DFT results

DFT (r2SCAN) run on ordered Sn0.25Ge0.75 (space group No. 12), V(Ge)^× center (site 3 of 6), 32-atom supercell, Sn-rich conditions finished: formation energy E_f = 2.61 eV
HSE06+D3(BJ) run on ordered Ga0.5Al0.5Se0.5S0.5 (space group No. 164), Ga(Al)^× center, supercell size: 32 atoms, reference: pure elements (remark: doubtful: it includes the strain energy of another functional's geometry) finished: formation energy E_f = 0.22 eV
MACE-MPA-0 (machine-learned potential) run on Ba2SrAg2 (space group No. 127), Sr(Ba)^× center, supercell size: 30 atoms, reference: pure elements finished: formation energy E_f = -0.04 eV
DFT (r2SCAN) run on SrPdTe (space group P63/mmc), neutral Pd-on-Te antisite, 24-atom cell, from the pure elements finished: formation energy E_f = 2.72 eV
DFT-PBEsol run on Ru5Rh4Pt (space group Pm), neutral O interstitial, 40-atom cell, from the pure elements finished: formation energy E_f = 1.77 eV
hybrid DFT (HSE06) run on AgZnBi (space group C2/m), neutral Zn-on-Bi antisite, 24-atom cell, from the pure elements (remark: doubtful: it includes the strain energy of another functional's geometry) finished: formation energy E_f = 0.21 eV
DFT (r2SCAN) run on Sn3Ge3STe5 (space group No. 1), V(Sn)^× center (next to 6 Te), supercell size: 24 atoms, reference: pure elements finished: formation energy E_f = 0.68 eV
DFT (LDA) run on Sc4P3Te (space group P63/mmc), neutral P vacancy (site 1 of 2), 48-atom cell, from the pure elements (remark: doubtful: it includes the strain energy of another functional's geometry) finished: formation energy E_f = 3.65 eV
AM05 run on ordered SrPd2P0.5As1.5 (space group No. 115), V(As)^× center (4-fold site), supercell size: 40 atoms, reference: pure elements (remark: doubtful: it includes the strain energy of another functional's geometry) finished: formation energy E_f = 1.20 eV
hybrid DFT (HSE06) run on InGa5As3Sb3 (space group No. 6), V(Sb)^× center (next to 4 Ga), supercell size: 24 atoms, reference: pure elements (remark: doubtful: it includes the strain energy of another functional's geometry) finished: formation energy E_f = 3.01 eV
DFT-PBEsol run on ZrVTe4, Vac(Te)^× center (next to 1 V and 2 Zr) in a sheet, supercell size: 36 atoms, reference: pure elements finished: formation energy E_f = 1.91 eV
PET-OMat-S (machine-learned potential) run on ordered W0.5Mo0.5S0.5Te1.5 (space group No. 156), S(Te)^× center (site 6 of 6), supercell size: 48 atoms, reference: pure elements (remark: doubtful: it includes the strain energy of another functional's geometry) finished: formation energy E_f = -1.00 eV
MACE-MPA-0 (machine-learned potential) run on ScTl2InBr6 (space group No. 146), Sc(Tl)^× center (site 2 of 2), supercell size: 30 atoms, reference: pure elements finished: formation energy E_f = -0.62 eV
hybrid DFT (HSE06) run on LuHCl, neutral Cl vacancy in a sheet, 24-atom cell, from the pure elements (remark: doubtful: it includes the strain energy of another functional's geometry) finished: formation energy E_f = 4.14 eV
DFT (r2SCAN) run on ordered K0.5Li0.5Br (space group No. 63), V(Li)^× center, supercell size: 32 atoms, reference: pure elements finished: formation energy E_f = 4.60 eV
DFT-PBEsol run on Sc5CuS8 (space group No. 216), V(Sc)^× center (6-fold site), supercell size: 28 atoms, reference: pure elements (remark: doubtful) finished: formation energy E_f = 7.87 eV